With spin-polarised G0W0@HSE06 (with PBE+U's spin-orbit coupling added), we obtain for trigonal Cd1 Mn2 O3 (P-3m1) a CBM spin splitting (G0W0+SOC, HSE06 starting point) of 0.00 eV and a HSE06+G0W0 band gap with spin-orbit coupling of 2.06 eV.
Calculations on monoclinic F4 Li1 Mn1 (P2_1/c) with spin-polarised G0W0@HSE06 (with PBE+U's spin-orbit coupling added) yield a CBM spin splitting (G0W0+SOC, HSE06 starting point) of 1.39 eV, a HSE06+G0W0 band gap with spin-orbit coupling of 6.13 eV and an onset of unoccupied d states measured from E_C (G0W0+SOC, HSE06 starting point) of 0.00 eV.